cubic AlP (F-43m, no. 216), in tension along [110], other stresses relaxed
functional: r²SCAN
transverse strain (along [001], at 1% tensile strain): -0.5 %
transverse strain (along [001], at 2.5% tensile strain): -1.2 %
transverse strain (along [001], at 5% tensile strain): -2.5 %
transverse strain (along [001], at 7.5% tensile strain): -3.9 %
transverse strain (along [001], at 10% tensile strain): -5.3 %
transverse strain (along [001], at 12.5% tensile strain): -6.8 %

cubic Ni3Si (Pm-3m, no. 221), L12 structure, in tension along [110], other stresses relaxed
functional: r²SCAN
remark: past the first instability in r2SCAN
transverse strain (along [001], at 12.5% tensile strain): -7.4 %

Be (P63/mmc), in tension along [0001], other stresses relaxed
functional: r²SCAN
transverse strain (perpendicular to the load and to [2-1-10], at 1% tensile strain): 0.0 %
transverse strain (perpendicular to the load and to [2-1-10], at 2.5% tensile strain): 0.0 %
transverse strain (perpendicular to the load and to [2-1-10], at 5% tensile strain): 0.0 %
transverse strain (perpendicular to the load and to [2-1-10], at 7.5% tensile strain): -0.3 %
transverse strain (perpendicular to the load and to [2-1-10], at 10% tensile strain): -0.5 %
transverse strain (perpendicular to the load and to [2-1-10], at 12.5% tensile strain): -0.9 %

hexagonal Zr (P63/mmc, no. 194), in tension along [2-1-10], other stresses relaxed
functional: r²SCAN
transverse strain (perpendicular to the load and to [0001], at 6.2% tensile strain): -2.4 %
transverse strain (perpendicular to the load and to [0001], at 7.5% tensile strain): -3.1 %

cubic RuSi (Pm-3m, no. 221), under a constant hydrostatic pressure of 8 GPa, in tension along [111], other stresses relaxed, stress and strain counted from the hydrostatic state
functional: r²SCAN
remark: past the first instability in r2SCAN
transverse strain (along [1-10], at 25% tensile strain): -6.3 %
transverse strain (along [1-10], at 27.5% tensile strain): -6.9 %
transverse strain (along [1-10], at 30% tensile strain): -7.4 %
transverse strain (along [1-10], at 32.5% tensile strain): -7.9 %

hexagonal ZnS (P63mc, no. 186), wurtzite structure, in tension along [2-1-10], other stresses relaxed
functional: r²SCAN
transverse strain (perpendicular to the load and to [0001], at 1% tensile strain): -0.4 %
transverse strain (perpendicular to the load and to [0001], at 2.5% tensile strain): -1.0 %
transverse strain (perpendicular to the load and to [0001], at 5% tensile strain): -2.1 %
transverse strain (perpendicular to the load and to [0001], at 7.5% tensile strain): -3.1 %
transverse strain (perpendicular to the load and to [0001], at 10% tensile strain): -4.2 %
transverse strain (perpendicular to the load and to [0001], at 12.5% tensile strain): -5.3 %

Al3Sc (Pm-3m), L12 structure, under a constant hydrostatic tension of 2 GPa, in tension along [111], other stresses relaxed, stress and strain counted from the hydrostatic state
functional: r²SCAN
transverse strain (perpendicular to the load and to [1-10], at 1% tensile strain): -0.1 %
transverse strain (perpendicular to the load and to [1-10], at 2.5% tensile strain): -0.3 %
transverse strain (perpendicular to the load and to [1-10], at 5% tensile strain): -0.6 %
transverse strain (perpendicular to the load and to [1-10], at 7.5% tensile strain): -0.9 %
transverse strain (perpendicular to the load and to [1-10], at 10% tensile strain): -1.1 %
transverse strain (perpendicular to the load and to [1-10], at 12.5% tensile strain): -1.2 %

cubic ZrN (Fm-3m, no. 225), in compression along [100], other stresses relaxed
functional: r²SCAN
remark: past the first instability in r2SCAN
transverse strain (along [010], at 23.5% compressive strain): 9.8 %
transverse strain (along [010], at 24% compressive strain): 10.8 %
transverse strain (along [010], at 24.7% compressive strain): 12.0 %
transverse strain (along [010], at 25% compressive strain): 13.6 %